Calculated properties

Ni6AuAg3InSn [P3m1] / GGA-PBEsol / volume: 16 Å³/atom
HfCoSi [I4/mmm] / GGA-PBEsol (remark: without LO-TO splitting) / top optical phonon: 421 cm-1
CsLaTe2 [R-3m], neutral Cs vacancy, 28-atom cell, from the pure elements / AM05 (remark: doubtful: it includes the strain energy of another functional's geometry) / defect formation energy: 2.8 eV
Lu2Hf4C3N3 [P2/m] / SevenNet-l3i5 (machine-learned potential) / elastic Debye temperature: 475.0 K
Li3RhH4 [Cmcm], neutral hydrogen vacancy defect (VH) (site 2 of 2), pure-element reservoirs, 48-atom supercell / r²SCAN / defect formation energy: 1.5 eV
CsNaHgS2 [C2/m], neutral H interstitial, 30-atom cell / GGA-PBEsol / net spin moment of the cell: 1 μB / largest spin moment on one atom: 0.236 μB
Ti6RuCu5 [Cmm2] / r2SCAN+rVV10 / energy of formation: -0.2 eV/atom
CrSbSe [P213], (001) surface, 9.4 Å film / r²SCAN / surface energy: 0.7 J/m2
TiSi2-type titanium digermanide, (001) surface plane, 10.9 Å thick layer / DFT-LDA (remark: doubtful: it includes the strain energy of another functional's geometry) / surface energy: 1.9 J/m2
NiTeO4 [P21/c], sulfur-for-oxygen substitution (SO) (next to 2 Ni and 1 Te), 1-in-24 replacement / r²SCAN / net spin moment of the cell: 0.000 μB / largest spin moment on one atom: 1.683 μB
Mg2Pt4Pd2B [I4/mmm], (101) surface, 4.6 Å film / HSE (remark: doubtful: it includes the strain energy of another functional's geometry) / surface energy: 1.6 J/m2
ZrAuGa, (11-20) film, about 9 Å thick, with Ag for the outermost Au / r²SCAN / work function: 4.4 eV
CaLa2CrO6 [R-3], chlorine-for-oxygen substitution (ClO), 1-in-18 replacement / r²SCAN / spin polarisation near the Fermi level: 100 % / net spin moment of the cell: 7 μB / largest spin moment on one atom: 2.220 μB
Ti2Nb2CN3 [P4mm], phosphorus-for-nitrogen substitution (PN) (site 3 of 3), 1-in-12 replacement / r²SCAN / lattice constant a: 3.122 Å / lattice constant c: 8.782 Å / mean distance from the doped site to its 6 nearest neighbours: 2.371 Å / change in volume per atom: 3.919 %
WGeAs [C2/m], (010) surface plane, 6.5 Å thick layer / r2SCAN+SOC / work function: 4.9 eV
Mg3Ga2Al [Ibam], (010) surface plane, 7.1 Å thick layer / PET-OMat-S (machine-learned potential) / surface energy: 0.6 J/m2
La3ScO6 [Amm2], neutral La vacancy (site 2 of 2), 30-atom cell / GGA-PBEsol / largest spin moment on one atom: 0.549 μB
Ag2In5 [I4/mmm], Cd substituting for In (site 2 of 3), 1 in 25 / HSE / substitution energy: 0.0 eV
silver(I) fluoride [P63/mmc], (10-10) surface plane, 10.6 Å thick layer / GGA-PBEsol / density of states within about 0.2 eV of the Fermi level: 0.160 states/eV per atom
MgAu6Zn5 [C2/m], neutral zinc vacancy defect (VZn) (site 2 of 3), cell size N_atoms = 24 / BEEF-vdW (remark: doubtful) / density of states within about 0.4 eV of the Fermi level: 0.250 states/eV per atom
CdHgSSe [Pm], bismuth-for-cadmium substitution (BiCd) (site 1 of 2), 1-in-8 replacement / r2SCAN+SOC (remark: doubtful: it includes the strain energy of another functional's geometry) / substitution energy: 2.3 eV
Ru4Ni [Immm] / optB86b-vdW / density of states within about 0.2 eV of the Fermi level: 0.976 states/eV per atom
Pb3Zn2S5 [C2/m], (010) surface, 4.1 Å film / HSE / theoretical band gap: 2.5 eV
Cd2SnSi2O8 [C2/m], neutral native oxygen interstitial (O_i), pure-element reservoirs, 26-atom supercell / GGA-PBEsol / defect formation energy: 1.0 eV